With PBE0-D3(BJ)//ωB97X-D3(BJ), we obtain for gaseous Mo(CO)3(PH3)⁺ (doublet, cation of: tricarbonyl(phosphine)molybdenum) a quartet–doublet electronic energy gap (EQ − ED) of 0.36 eV.
With binary-encounter-Bethe (BEB) theory on Hartree-Fock orbitals with an ωB97M-V threshold, we obtain for gaseous GaCl2(OCH2CF3) (name: dichloro(2,2,2-trifluoroethoxo)gallium) (remark: not checked against measurements) a rate coefficient for ionization by electron impact (Maxwell–Boltzmann distribution, k_BT_e = 2 eV) of 1.4e-16 m³/s, a rate coefficient for ionization by electron impact (Maxwell–Boltzmann distribution, k_BT_e = 3 eV) of 1.5e-15 m³/s, a rate coefficient for ionization by electron impact (Maxwell–Boltzmann distribution, k_BT_e = 5 eV) of 1.3e-14 m³/s and a rate coefficient for ionization by electron impact (Maxwell–Boltzmann distribution, k_BT_e = 10 eV) of 8.2e-14 m³/s.
With rev-vdW-DF2 on r²SCAN+rVV10 geometries, we obtain for the reaction Si-N + H2S → Si-SH + H-N of one molecule with one Si-N bond in hydrogenated silicon nitride glass (SiN:H, H atomic fraction 20%) represented by Si44N62H26 (at one 1.79 Å bond picked for a low transition state, for a low product and as typical, with the attacked Si bonded to 1 H and 3 N, and the leaving N to 1 H and 2 Si at angles of 109° and 136° to the bond) (remark: barely checked against measurements; the glass is a bond-switching model; probably about 0.2 eV too low, to judge by coupled cluster on molecules) a reaction barrier measured from the molecule's most stable state beside the bond of 0.16 eV.
Calculations on an In atom (bonded to 6 O; 3.01 Å from the defect) at interstitial H (charge -1; as a hydroxyl; nearest metals Ga at 2.3 Å, Zn at 2.5 Å, Ga at 2.6 Å, In at 2.8 Å and In at 2.8 Å) in amorphous mixed oxide of indium, gallium and zinc in the atomic proportions 3:2:1 with DFT (r2SCAN) (remark: not checked against measurements; a learned potential made the glass; metals trap two of the electrons, and in HSE06 such forms are almost never as stable as charge +1; includes a lasting rearrangement of the glass; without the cell's charged background, about 0.2 eV higher per unit of positive charge; with the core hole its sign may differ) yield an In 1s binding energy shift without final-state effects, relative to the In average in the defect-free film of -0.18 eV and an In 1s binding energy shift in the initial-state approximation, relative to the same atom without the defect of 0.15 eV.
With PBEsol on r²SCAN+rVV10 geometries, we obtain for a t-ZrO2 (101) slab in vacuum (P42/nmc, 8 cation layers) (indexed in a 3.6 × 3.6 × 5.2 Å basis, double-sided H2O adsorption, 4 per side per 45 Å² cell) (remark: the same calculation in r2SCAN+rVV10 missed its lab check) an E_surf (mean of both faces, relative to the crystal and free H2O at 0 K) of -0.34 J/m^2 and an adsorption energy per H2O relative to the bare film (negative if favorable) of -1.083 eV.
With r²SCAN+rVV10, we obtain for NH2 on O-precovered Ir(111) (quarter monolayer, fcc hollows, 2×2 periodicity) (0.98 intact molecules per nm²) (remark: not checked against measurements) an energy of adsorption, negative when adsorption is favorable of -2.77 eV.
With ωB97M-V//PBE0-D3(BJ), we obtain for the gas-phase reaction Cr(C6H6)2 → Cr(C6H6) + C6H6 (remark: not checked against measurements; unsure, as CCSD(T) disagrees) a BDE at 298 K of 241.1 kJ/mol, a ΔrG (298 K, 1 bar) of 166 kJ/mol, a ΔrG (500 K, 1 bar) of 118 kJ/mol and a ΔrG (700 K, 1 bar) of 71 kJ/mol.
Calculations on the reaction [C2H3O2]* + WCl5 → Cl* + [C2H3O2]WCl4* at a full inhibitor layer of acetic acid (bound by AcOH → C2H3O2* + ½ H2; 7.4 per nm²), less one molecule per cell, on clean W(110) surface (A = 1.48 nm², P = 10 Pa) with transition-state theory on optB88-vdW//r²SCAN+rVV10 (remark: not checked against measurements; a structure isn't fully relaxed; an upper limit; each molecule is taken to wait as the bound ion; from a constrained structure, not a true saddle; the adsorbed precursor is ionized, so this holds only at about one per cell; the true top may be higher; with estimated vibrations) yield an Arrhenius activation energy of the surface reaction starting from the adsorbed state at 400 °C of 2.26 eV and a log10 k_fwd (k_fwd in s⁻¹, adsorbed reactant) at 400 °C of -4.3.
Calculations on V_O with added N near the a-Al2O3/a-InGaZn4O7 interface (at a depth of 2.2 Å in amorphous InGaZn4O7 from interface 1) with DFT (r2SCAN) (remark: one site in one model; a metastable level in HSE06; the glass itself may hold the carrier; includes a wider rearrangement of the stack; the same calculation in HSE06 missed its lab check) yield a thermodynamic transition level ε(+2/+1) relative to the valence band maximum of amorphous InGaZn4O7 of 0.63 eV.
With r²SCAN + Boltzmann transport with a constant mean free path, we obtain for tetragonal Pt-Cu-In compound Pt2CuIn (space group P4/mmm, tetragonal) (relaxed using the r2SCAN functional) (remark: not checked against measurements) a transverse orbital magnetoresistance ratio averaged over three axes for field times mean free path of 100 T nm of 2.2 %, a transverse orbital magnetoresistance ratio averaged over three axes for field times mean free path of 1000 T nm of 57 %, a longitudinal orbital magnetoresistance Δρ/ρ at Bℓ = 100 T nm, averaged over three axes of 0.96 % and a longitudinal orbital magnetoresistance Δρ/ρ at Bℓ = 1000 T nm, averaged over three axes of 21 %.
Calculations on the gas-phase dissociative electron attachment e⁻ + GaH3(C2H4) → GaH2(C2H4)⁻ + H with PBE0-D3(BJ)//ωB97X-D3(BJ) (remark: not checked against measurements) yield a thermochemical reaction threshold ΔE(0 K) of 1.59 eV.
With DD-RSH-CAM, we obtain for interstitial Mg in B-Nb2O5 (space group C2/c) (remark: a lower state may be missing; this method missed its lab check) a (2+/+) defect level above the top of the valence band of 4.37 eV and a (2+/+) defect level below the bottom of the conduction band of 0.59 eV.
Calculations on thermal ALD of CuAl2 on Al-terminated θ-CuAl2(001) from Cu(P(CH3)3)(acac), then Al(CH3)3 (doses: 10 Pa for 2 s then 100 Pa for 10 s, with 5 s purges, acac: acetylacetonate) with a mean-field microkinetic model on RPBE//rev-vdW-DF2 (worse than guessing on published processes) (remark: this model missed its lab check; the precursor already loosens a ligand as it lands; the model has no sink for the precursor's carbon, so any that stays limits growth; saturation is unsure, as dense layers rebuild the surface; no growth of CuAl2, with solid Al2O3 favoured; that may be false, as this functional puts deposition too far uphill) yield a net number of Al atoms deposited per unit area per cycle at 100 °C of 0.00 atoms/nm², a net number of Cu atoms deposited per unit area per cycle at 100 °C of 0.00 atoms/nm², a net number of Al atoms deposited per unit area per cycle at 200 °C of 0.00 atoms/nm² and a net number of Cu atoms deposited per unit area per cycle at 200 °C of 0.00 atoms/nm².
With harmonic transition-state theory on optB88-vdW//rev-vdW-DF2, we obtain for H elimination from cyclo[CH2CH2CHCHCH]* on Ru(10-15) to give CpH* + H* (remark: the same calculation in rev-vdW-DF2 missed its lab check on barriers) a log10(kf/s⁻¹) at 200 °C of 11.1, a log10(kf/s⁻¹) at 300 °C of 11.4, a log10(kf/s⁻¹) at 400 °C of 11.6 and a log10 of the backward rate constant in site⁻¹ s⁻¹ at 300 °C and unit coverages of 6.7.
With HSE06 on r²SCAN geometries, we obtain for an O atom (of a hydroxyl; neighbours Ga at 2.06 Å (which has 5 O), Zn at 2.09 Å (5 O), Zn at 2.10 Å (4 O); H at 0.992 Å; 0.99 Å from the defect) at interstitial H (charge -1; as a hydroxyl; nearest metals Zn at 2.5 Å, Ga at 2.5 Å, In at 2.8 Å, Zn at 2.8 Å and In at 3.0 Å) in amorphous mixed oxide of indium, gallium and zinc in the atomic proportions 2:2:1 (remark: such values missed their lab check; a learned potential made the glass; metals trap two of the electrons, and in HSE06 such forms are almost never as stable as charge +1) a ¹⁷O quadrupole coupling constant (C_Q) of -4.45 MHz and a quadrupolar asymmetry parameter ηQ of 0.30.
Calculations on the unimolecular decomposition of isolated Pd(PF3)⁻ to PF3⁻ and atomic Pd with ωB97M-V//ωB97X-D3(BJ) (remark: not checked against measurements; unsure, as CCSD(T) disagrees) yield a 0 K dissociation energy of 2.58 eV.
Calculations on the aqueous cleavage of the Si-N bond of Si(NH2)-NH at a corner of the cage Si4(NH)6, whose other corners bear H (a cluster model of silicon nitride) by acid hydrolysis with H3O⁺ (3 additional explicit water molecules, 1 M etchant, direct pathway without an adduct, not the lowest path found) with r²SCAN-D4/SMD//B3LYP-D4 (remark: this method missed its lab check; ωB97M-V's Si-N barriers are far below those from measured etch rates) yield a Gibbs free energy barrier at 25 °C (largest rise from the reactants or any preceding minimum) of 21.0 kJ/mol.
Calculations on the gas-phase dissociative ionization e⁻ + AuCl(NH3) → AuCl + NH3⁺ + 2 e⁻ with CCSD(T)//ωB97X-D3(BJ) (remark: not checked against measurements) yield a thermochemical reaction threshold ΔE(0 K) of 12.14 eV.
Calculations on hexagonal Ca-In compound CaIn2 (space group P63/mmc, hexagonal) (relaxed using the r2SCAN functional) with HSE06 + Boltzmann transport with a constant mean free path (remark: the same calculation in r2SCAN missed its lab check; the mean Hall coefficient's sign depends on the scattering that is assumed; so anisotropic that a polycrystal's value can lie far from the mean) yield an ordinary Hall coefficient R0 at 295 K in a weak field parallel to a (negative for electron-like carriers) of -0.916 ×10⁻¹⁰ m³/C, an ordinary weak-field Hall coefficient at 295 K with the field along the c axis (negative for electron-like carriers) of -13.3 ×10⁻¹⁰ m³/C and a low-field ordinary Hall constant at 295 K, averaged over field directions (positive if hole-like) of -5.04 ×10⁻¹⁰ m³/C.
Calculations on the gas-phase reaction Zn(allyl)Cl → ZnCl + allyl with a collision-limit estimate on r²SCAN-D4//PBE0-D3(BJ) (remark: not checked against measurements) yield a log10 of the upper limit to the high-pressure-limit rate constant (s⁻¹) at 200 °C of -6.3, a log10 of the upper limit to the high-pressure-limit rate constant (s⁻¹) at 300 °C of -2.1 and a log10 of the upper limit to the high-pressure-limit rate constant (s⁻¹) at 400 °C of 0.8.
With hybrid DFT (HSE06), we obtain for orthorhombic Ca-Pd-Sn compound CaPdSn2 (space group Cmcm, orthorhombic) (r2SCAN-optimized geometry with lattice parameters a < c < b) a resistivity–mean free path product for transport along a, constant-λ approximation of 20.1 ×10⁻¹⁶ Ω m², a ρ₀λ product along b (constant mean free path approximation) of 18.4 ×10⁻¹⁶ Ω m², a resistivity–mean free path product for transport along c, constant-λ approximation of 15.3 ×10⁻¹⁶ Ω m² and a resistivity-mean free path product ρλ in the constant-λ approximation (from the orientationally averaged conductivity) of 17.7 ×10⁻¹⁶ Ω m².
With rev-vdW-DF2 with spin-orbit coupling, we obtain for a 4-layer stack of WSe2 in AbA BaB AbA BaB stacking (sites lettered from the bottom, anions in capitals) (remark: not checked against measurements) a calculated bandgap of 0.99 eV.
With HSE06 ΔSCF on r²SCAN+rVV10 geometries, we obtain for a C atom (bonded to 3 H and Ga; one of 3 alike) of intact adsorbed GaMe3 on AlN(0001) surface with 3/4 of the topmost Al atoms terminated by NH2 and the remaining 1/4 by NH3 (adsorbate coverage of 1.00 per nm²) (remark: its lab check passed, but had no case like this; the slab has an unscreened polarization field; the slab's own field lowers the top's lines by roughly 0.55 eV against the substrate's) a C 1s BE (vs. E_vac of the adsorbate-free surface, one-point calibration to experiment) of 287.47 eV.
With transition-state theory on rev-vdW-DF2//r²SCAN+rVV10, we obtain for the etch step (*O)2SiF2 + NH3(g) → (*O)SiF2(NH2) + *OH (NH3 breaking the Si-O back bond; once the site has reacted with 1 HF) on α-cristobalite SiO2(101) with 4.9 single silanols per nm² (1.63 nm² cell) (remark: r2SCAN+rVV10 missed its lab check on barriers) a log10 of the elementary-step rate per free surface site in s⁻¹ from the gas at p = 1 Torr and T = 250 °C of -4.5, a log10 of the elementary-step rate per free surface site in s⁻¹ from the gas at p = 1 Torr and T = 600 °C of -1.8, a log10 of the rate constant in s⁻¹ for passage from the adsorbed state through the TS at 25 °C of -9.2, a log10 of the rate constant in s⁻¹ for passage from the adsorbed state through the TS at 250 °C of -0.2 and a log10 of the rate constant in s⁻¹ for passage from the adsorbed state through the TS at 600 °C of 4.6.